Simulation summary

Within r2SCAN meta-GGA, GeIrO3 [R-3] is found to have a mean atomic volume of 14.7 Å³ per atom.
Within r2SCAN meta-GGA, Mo2Mn4Zn3Al2B2 [Cmmm] is found to have a formation energy from the elements of -0.27 eV atom⁻¹.
Within r2SCAN meta-GGA, SrSnNbN3 [Cc] is found to have a net spin moment of 0.00 Bohr magnetons per atom.
SrSc2IrO6 [P1] was studied in r2SCAN meta-GGA, where its volumetric mass density equals 6.40 g/cc, its energy above the convex hull of competing phases equals 82 meV atom⁻¹, its cohesion energy equals 6.19 eV atom⁻¹ and its density of states at the Fermi level equals 0.07 per eV per atom.